DFT results

LiYGe2O6 (C2/c) by r2SCAN → 2p-projected electron count per O site in the occupied bands 5.0, DOS-weighted average of E − E_VBM over occupied O 2p states -1.82 eV
TaAsO4 (#2) by r2SCAN → 5d-projected electron count per Ta site in the occupied bands 2.3, DOS-weighted average of E − E_VBM over occupied Ta 5d states -4.52 eV, 4s-projected electron count per As site in the occupied bands 1.4, DOS-weighted average of E − E_VBM over occupied As 4s states -6.80 eV, 4p-projected electron count per As site in the occupied bands 1.6, DOS-weighted average of E − E_VBM over occupied As 4p states -4.00 eV
DyO2H2Cl (#11) by r2SCAN+rVV10 → 3p-projected electron count per Cl site in the occupied bands 5.5, DOS-weighted average of E − E_VBM over occupied Cl 3p states -1.47 eV
TlPbO5As (#15) by r2SCAN → 6s-projected electron count per Tl site in the occupied bands 0.8, DOS-weighted average of E − E_VBM over occupied Tl 6s states -5.13 eV, 6p-projected electron count per Tl site in the occupied bands 0.7, DOS-weighted average of E − E_VBM over occupied Tl 6p states -3.49 eV, 6s-projected electron count per Pb site in the occupied bands 1.9, DOS-weighted average of E − E_VBM over occupied Pb 6s states -4.87 eV
Mg-Rh-In compound Mg5RhIn2 (#139) by r2SCAN → 4d-projected electron count per Rh site in the occupied bands 9.0, mean energy of the filled rhodium 4d states measured from the Fermi level -2.03 eV, 5s-projected electron count per In site in the occupied bands 1.4, mean energy of the filled indium 5s states measured from the Fermi level -5.57 eV, 5p-projected electron count per In site in the occupied bands 2.8, mean energy of the filled indium 5p states measured from the Fermi level -3.11 eV
Hf-Zn compound HfZn3 (#63) by r2SCAN → 5d-projected electron count per Hf site in the occupied bands 4.0, mean energy of the filled hafnium 5d states measured from the Fermi level -2.23 eV, 3d-projected electron count per Zn site in the occupied bands 9.9, mean energy of the filled zinc 3d states measured from the Fermi level -7.63 eV
CdK2PH (#11) by r2SCAN → 1s-projected electron count per H site in the occupied bands 1.6, DOS-weighted average of E − E_VBM over occupied H 1s states -3.20 eV
La-Ir-Sn compound LaIr3Sn2 (#191) by r2SCAN → 5d-projected electron count per La site in the occupied bands 2.0, mean energy of the filled lanthanum 5d states measured from the Fermi level -2.67 eV, 4f-projected electron count per La site in the occupied bands 0.2, mean energy of the filled lanthanum 4f states measured from the Fermi level -1.78 eV, 5d-projected electron count per Ir site in the occupied bands 8.1, mean energy of the filled iridium 5d states measured from the Fermi level -2.59 eV
rubidium vanadium selenide Rb2VSe3 (#12) by r2SCAN+rVV10 → 4p-projected electron count per Rb site in the occupied bands 6.0, DOS-weighted average of E − E_VBM over occupied Rb 4p states -11.11 eV, 3d-projected electron count per V site in the occupied bands 3.8, DOS-weighted average of E − E_VBM over occupied V 3d states -2.22 eV, 4p-projected electron count per Se site in the occupied bands 4.8, DOS-weighted average of E − E_VBM over occupied Se 4p states -2.37 eV
Ca-Mg-Cu compound Ca5MgCu2 (#71) by r2SCAN → 3d-projected electron count per Cu site in the occupied bands 9.9, mean energy of the filled copper 3d states measured from the Fermi level -3.07 eV
Cs6HCl2F3 (#12) by r2SCAN+rVV10 → 5p-projected electron count per Cs site in the occupied bands 5.9, DOS-weighted average of E − E_VBM over occupied Cs 5p states -8.00 eV, 1s-projected electron count per H site in the occupied bands 1.6, DOS-weighted average of E − E_VBM over occupied H 1s states -0.09 eV, 3p-projected electron count per Cl site in the occupied bands 5.8, DOS-weighted average of E − E_VBM over occupied Cl 3p states -2.43 eV
Sc-Ir-Ga compound ScIrGa3 (#221) by r2SCAN → 3d-projected electron count per Sc site in the occupied bands 2.0, mean energy of the filled scandium 3d states measured from the Fermi level -2.64 eV, 5d-projected electron count per Ir site in the occupied bands 8.0, mean energy of the filled iridium 5d states measured from the Fermi level -3.45 eV, 4s-projected electron count per Ga site in the occupied bands 1.1, mean energy of the filled gallium 4s states measured from the Fermi level -7.31 eV
zirconium titanium gold nitride ZrTiAuN (#63) by r2SCAN → 4d-projected electron count per Zr site in the occupied bands 2.9, mean energy of the filled zirconium 4d states measured from the Fermi level -2.86 eV, 3d-projected electron count per Ti site in the occupied bands 2.7, mean energy of the filled titanium 3d states measured from the Fermi level -2.67 eV, 5d-projected electron count per Au site in the occupied bands 9.5, mean energy of the filled gold 5d states measured from the Fermi level -5.13 eV
Zr-Rh-In compound ZrRh2In2 (#164) by r2SCAN → 5p-projected electron count per In site in the occupied bands 2.1, mean energy of the filled indium 5p states measured from the Fermi level -3.00 eV
nickel cobalt tin fluoride NiCoSnF6 (#149) by r2SCAN+U → 5p-projected electron count per Sn site in the occupied bands 0.6, DOS-weighted average of E − E_VBM over occupied Sn 5p states -5.10 eV, 2p-projected electron count per F site in the occupied bands 5.7, DOS-weighted average of E − E_VBM over occupied F 2p states -4.56 eV
TeO3 (#33) by r2SCAN → 5s-projected electron count per Te site in the occupied bands 0.7, DOS-weighted average of E − E_VBM over occupied Te 5s states -10.16 eV, 5p-projected electron count per Te site in the occupied bands 1.3, DOS-weighted average of E − E_VBM over occupied Te 5p states -5.78 eV, 2p-projected electron count per O site in the occupied bands 5.0, DOS-weighted average of E − E_VBM over occupied O 2p states -2.41 eV